With PBE0-D3(BJ)/SMD//B3LYP-D4 with 12 explicit outer waters, we obtain for the reaction [B(H3SiO4)(OH)2] + H4SiO4 ⇌ [B(H3SiO4)2(OH)] + H2O in aqueous solution (ligand, in any protonation state: silicate) (remark: not checked against measurements, and ωB97M-V/SMD's mean absolute error on binding constants is 2.5 log units) a log K at 25 °C of -2.2.
Calculations on the gas-phase ligand exchange Ru(C2H5)Cp(CO)2 + Al(CH3)3 → Ru(C2H5)(CH3)(CO)2 + Al(CH3)2Cp with ωB97X-D3(BJ) yield a new Al–C bond length in the second product of 2.26 Å, a Mayer bond order of the new Al-C bond in the second product of 1.88 and a Hirshfeld partial charge q(Al) in the second product of 0.50 e.
With optB86b-vdW on r2SCAN geometries, we obtain for vacancy-mediated migration of Na in hafnium boride HfB2 (P6/mmm, no. 191) (substitutional on the Hf site, paired with V_Hf) (remark: not checked against measurements; may not be converged with the cell's size) a solute–vacancy binding enthalpy at 0 K (positive when the pair is bound) of -0.51 eV.
Calculations on the band of the C-C stretch of CH3 bonded to C (mixed with the bend of CH bonded to two C and O; rock of CH3 bonded to C; the higher in wavenumber of 2 such; one mode per cell) at the reacting site after the step AlMe2(OiPr) → AlMe(OiPr)* + Me* on bare Mo(110) (1.1 nm² cell) with rev-vdW-DF2 (remark: such values missed their lab check in r2SCAN+rVV10; the product may have lower forms) yield a harmonic vibrational frequency of 1118 cm⁻¹.